Calculated properties

compound & symmetry & system & method & result & experiment \\
\hline
rhombohedral Rh$_4$CsGe$_3$ & R-3m & - & r2SCAN+rVV10 & modulus of rigidity (G) 22 GPa; tensile modulus 60 GPa & - \\
tetragonal TiTe$_4$ & P4/mcc & - & r2SCAN+rVV10 & ΔE$_f$ -0.47 eV/atom & - \\
rhombohedral PbScIn$_5$HfB$_8$O$_{24}$ & R3 & - & r2SCAN & net magnetization 0.00 μB per atom & - \\
trigonal V$_4$Al$_2$O$_9$ & P-3c1 & (01-11) slab & r2SCAN & specific surface energy 1.72 J m⁻² & - \\
RbLiO & P21/m & - & HSE06 & calculated energy band gap 3.15 eV & - \\
monoclinic ordered Ba$_{1.5}$Sr$_{0.5}$C$_3$ & Cm & - & r2SCAN+rVV10 & net magnetization 0.00 μB per atom & - \\
Al2Ti5N3 & R-3m & neutral Al vacancy, Al-rich & r2SCAN & ΔE$_f$ 3.40 eV & - \\
pyrochlore Sn$_2$Lu$_2$O$_7$ & - & - & r2SCAN & modulus of rigidity (G) 105 GPa; tensile modulus 266 GPa & - \\
monoclinic BiAsO$_4$ & C2/c & - & r2SCAN & ΔE$_f$ -1.28 eV/atom & BiAsO4 (phase not stated): formation enthalpy = -795.21 kJ/mol (298.15 K) \\
trigonal Tl$_2$Hf$_2$N & P-3m1 & - & r2SCAN+rVV10 & volume 18.7 Å³ per atom & - \\
triclinic Sc$_4$Pb$_3$O$_{12}$ & P-1 & - & r2SCAN & ΔE$_f$ -2.44 eV/atom & - \\
hexagonal Ti$_4$Sb$_3$Te & P6$_3$/mmc & - & r2SCAN & ΔE$_f$ -0.61 eV/atom & - \\
Sr3CdO4 & Pm-3m & - & HSE06 & calculated energy band gap 1.86 eV & - \\
In2ThN2 & Cm & - & r2SCAN & net magnetization 0.00 μB per atom & - \\
tetragonal Mn$_{14}$CuSe$_{14}$At & I-4 & - & r2SCAN & modulus of rigidity (G) 14 GPa; tensile modulus 39 GPa & - \\
tetragonal V$_3$Y$_4$SiO$_{16}$ & P-4m2 & - & r2SCAN+U & modulus of rigidity (G) 51 GPa; tensile modulus 137 GPa & - \\